Simulation summary

An ordered monolayer of the alkyne C14H26 (R-C≡CH → RCC* + ½ H2, R = dodecyl) on clean Ni(111) (3.85 molecules per square nanometre, with 1 in the computational cell) was studied in rev-vdW-DF2 (remark: not checked against measurements; uncertain by about 0.2 μB), where its change in spin moment of the ferromagnetic slab upon adsorption equals -1.3 μB per molecule.

Within r²SCAN+rVV10 on rev-vdW-DF2 geometries, an ordered monolayer of the sulfonic acid C10H5F17O3S (R-SO3H → RSO3* + ½ H2, R = 1H,1H,2H,2H-perfluorodecyl) on clean Co(0001) (3.81 molecules per square nanometre, with 2 in the computational cell) (remark: not checked against measurements; uncertain by about 0.2 μB) is found to have a change in spin moment of the ferromagnetic slab upon adsorption of 0.4 μB per molecule.